Calculated properties

crystal; symmetry; case; functional; remark; result
AuAg; P3̄m1, trigonal; neutral helium interstitial, supercell size: 36 atoms, chemical potential limit: Au-rich; SOGGA; doubtful: it includes the strain energy of another functional's geometry; defect formation enthalpy ΔH_f 2.82 eV
BeHg₂Te₃; P3m1, trigonal; -; PBEsol+D3(BJ); -; calculated ε(lowest unoccupied) − ε(highest occupied) 0.000 eV
GeBiSbTe₄; P2, monoclinic; neutral antisite bismuth on the tellurium sublattice (next to 1 Bi, 1 Ge and 2 Sb), periodic cell with 28 atoms; r2SCAN; -; "average outward relaxation of the first-neighbor shell around the defect -0.068 Å; max. displacement of host atoms 0.304 Å"
Ta₂CuS₄; P3m1, trigonal; nitrogen substituting for sulfur (site 4 of 4), 1 in every 16 substituted; PET-MAD-S 1.6 (machine-learned potential); doubtful: it includes the strain energy of another functional's geometry; substitutional energy 1.35 eV
RbSn₂Br₅; Fmmm, orthorhombic; potassium substituting for rubidium, 1 in every 4 substituted; PET-OMat-S (machine-learned potential); -; substitutional energy 0.12 eV
Hf5FeSb2; C2/c; Zn substituting for Fe, 1 in 4; HSE06; -; density of electronic states g(E) within roughly 0.4 eV on either side of the Fermi level 0.589 states/eV per atom
TaNbMo₂S₈; Pmm2, orthorhombic; -; r2SCAN+D3(BJ); -; "cell parameter a 3.252 Å; b lattice parameter 12.06 Å; unit-cell parameter c 5.643 Å"
ZrTa2Nb3; P4/mmm; (110) surface, 4.7 Å film; PBEsol; doubtful; density of electronic states g(E) within roughly 0.2 eV on either side of the Fermi level 1.331 states/eV per atom
YNiCuZn; R3m; -; HSE06; -; calculated bandgap 0.00 eV
Ti₅Nb₃C₄; Cm, monoclinic; neutral boron interstitial, periodic cell with 24 atoms; r2SCAN+rVV10; -; density of electronic states g(E) within roughly 0.4 eV on either side of the Fermi level 0.507 states/eV per atom
HfPdZn4; P4/mmm; (110) surface, 10.6 Å film; HSE06; -; calculated bandgap 0.00 eV
Hf₃IrAl₃Si₂; P6̄2m, hexagonal; -; PET-OMat-S (machine-learned potential); -; lowest ω_opt(Γ) (< 0 if imaginary) 93.40 1/cm